Computed values

| crystal | system | method | remark | electron work function [eV] |
|---|---|---|---|---|
| SbNbTe$_{4}$ | atomically thin sheet, +3% uniaxial strain in its plane, at right angles to a shortest lattice vector, other dimensions held | LDA | - | 4.74 |
| tungsten disulphide | atomically thin sheet | r2SCAN | - | 5.02 |
| tantalum(IV) sulfide | atomically thin sheet | PBEsol | - | 5.12 |
| Mn$_{2}$SbPSe$_{6}$ | atomically thin sheet | r2SCAN | doubtful | 5.28 |
| SnMoSe$_{4}$ | atomically thin sheet | PBE | - | 5.30 |
| carbon | atomically thin sheet, +2% uniaxial strain in its plane, at right angles to a shortest lattice vector | PBE | - | 4.48 |
| Sn$_{4}$STe$_{7}$ | atomically thin sheet | PBE | - | 5.02 |
| HfMoSe2Te2 | 2D sheet | WC | doubtful | 5.03 |
| ZrSnSe$_{2}$Te$_{2}$ | atomically thin sheet, +3% biaxial strain in its plane | r2SCAN | doubtful | 5.81 |
| FeCoO$_{4}$ | atomically thin sheet, +2% biaxial strain in its plane | PBE+U | doubtful | 7.00 |
| MoSSe | atomically thin sheet | PBE | doubtful | 4.45 |
| WPt$_{2}$Te$_{6}$ | atomically thin sheet | RPBE | - | 3.91 |